DFT results

HgSiSe (P3m1), at 3 GPa / MS-PBEl / density of electronic states g(E) within roughly 0.2 eV on either side of the Fermi level 0.288 states/eV per atom / average Fermi velocity 8.489 10⁵ m/s
MnCoNbSi2 (I-4m2, tetragonal) / DFT (PBEsol) (remark: not the ground state) / density of electronic states g(E) within roughly 0.2 eV on either side of the Fermi level 0.913 states/eV per atom / spin polarisation in the vicinity of the Fermi level -52.07 % / maximum site-projected spin moment 1.707 Bohr magnetons / magnetocrystalline anisotropy energy (positive for an easy axis) 0.022 meV per atom / Ku 0.275 MJ/m³ / orbital contribution to the magnetic moment of the most magnetic element 0.024 Bohr magnetons
NbO2 (I41/amd) / DFT-LDA / density of electronic states g(E) within roughly 0.2 eV on either side of the Fermi level 0.251 states/eV per atom
Nb2FeIr3 (Cmmm, orthorhombic) / AM05 / density of electronic states g(E) within roughly 0.2 eV on either side of the Fermi level 0.608 states/eV per atom / spin polarisation in the vicinity of the Fermi level -22.27 % / maximum site-projected spin moment 1.243 Bohr magnetons